{"formula": "AlN", "sg": "P6₃/mmc, hexagonal", "case": "gap: G0W0", "xc": "the Bethe-Salpeter equation (on r2SCAN's bands, from G0W0's gap)", "theoretical lowest dipole-allowed excitonic transition energy (using the G_0W_0 gap) [eV]": 7.26}